DFT results

InGaAsSb in Pmm2 (+1.5% biaxial strain in the (010) plane, other dimensions held) was studied in LDA, where its E_strain equals 5.101 meV per atom and its avg. in-plane stress (+ = tension) equals 1.892 GPa.